Computed values

formula  space group  case  functional  remark  result
tetragonal InZn₂Hf₃  No. 123  -  optB88-vdW  doubtful: it includes the strain energy of another functional's geometry  ΔHf -0.15 eV atom⁻¹
trigonal Mo₂Ti₂Se₅Te₃  No. 156  +3% biaxial strain in the (0001) plane, other dimensions held  rVV10  -  density of states within about 0.4 eV of the Fermi energy 0.420 states/eV per atom; strain-induced change in total energy 17.77 meV atom⁻¹; mean in-plane stress σ∥ (positive = tensile) 3.889 GPa
hexagonal strontium zinc oxysulfide (SrZnOS)  No. 186  -  DFT-HSE06  -  calculated VBM–CBM gap 3.82 eV
monoclinic Al₂ZnSrO₅  No. 5  -  DFT-PBEsol  -  calculated VBM–CBM gap 2.67 eV
monoclinic ZnHg₂Cd₂Se₅  No. 8  +1.5% biaxial strain in the (001) plane, other dimensions held  PET-OMAD-S (machine-learned potential)  -  minimum optical phonon frequency ω_min at the Γ point (imaginary modes negative) 24.11 1/cm
stannite-type copper cobalt tin sulphide  -  -  DFT (LDA)  not the ground state  net magnetization 0.35 μB per atom
tetragonal RhIr₃Cr₄  No. 139  -  LAK  -  calculated VBM–CBM gap 0.00 eV
orthorhombic AuLaSe₂  No. 58  -  DFT-PBEsol  -  shear sound speed (polycrystalline) 1.374 km s⁻¹; Debye temperature from elastic constants 152.9 K
tetragonal AlIn₅Sb₆  No. 115  -  revTPSS  doubtful: it includes the strain energy of another functional's geometry  ΔHf -0.03 eV atom⁻¹
rhombohedral CuBaGe₂  No. 166  on the lattice of BaPdGe2  MGGAC  doubtful: the average over energy may be far from the value at the Fermi level itself, and can even change the other way  density of states within about 0.2 eV of the Fermi energy 0.448 states/eV per atom
trigonal Ga₂In₂P₃As  No. 156  -  PET-MAD-S 1.6 (machine-learned potential)  -  minimum optical phonon frequency ω_min at the Γ point (imaginary modes negative) 46.43 1/cm
tetragonal tungsten digermanide (WGe₂)  No. 139  -  vdW-DF  without LO-TO splitting  maximum zone-center phonon frequency (no LO-TO splitting) 239 1/cm
Co3Ga2Al  P4/mmm  -  DFT-r2SCAN  -  minimum optical phonon frequency ω_min at the Γ point (imaginary modes negative) 138.1 1/cm
Y2In2SeS5  Cm  -  HSE06+D3(BJ)  -  atomic volume 24.8 A^3/atom
monoclinic InAuTe₄  No. 12  +1.5% biaxial strain in the (001) plane  DFT-r2SCAN  -  calculated VBM–CBM gap 0.00 eV
orthorhombic ZnNiSc₂  No. 65  -  DFT-HSE06  -  atomic volume 17.3 A^3/atom